Simulation summary

| Crystal | Space group | System | Method | Remark | Work function [eV] |
|---|---|---|---|---|---|
| Si$_{2}$TiZr | No. 31 | (100) slab, 5.6 Å thick | GGA-PBEsol | - | 3.97 |
| CoNi | No. 166 | (11$\bar{2}$0) slab, 6.1 Å thick | LDA | - | 4.59 |
| Sb$_{3}$ScSe$_{2}$Te$_{4}$ | - | V$_{\mathrm{Sb}}^{×}$ (site 3 of 3) in a sheet, supercell of 20 atoms | GGA-PBEsol | doubtful | 5.05 |
| Ta2Ga3 | P4/m | (100) surface, 9.6 Å film | GGA-PBE | - | 4.18 |
| S$_{5}$SeTa$_{3}$ | - | atomically thin sheet | revPBE | doubtful | 4.83 |
| HfS$_{8}$Se$_{8}$Sn$_{4}$Zr$_{3}$ | - | atomically thin sheet | GGA-PBE | doubtful | 5.94 |
| TiSnS2Se2 | P2/m | sheet, 2 layers | PBE+D3(BJ) | - | 5.89 |
| AlCu$_{2}$Ni | No. 216 | (110) slab, 4.0 Å thick | GGA-PBE | - | 4.59 |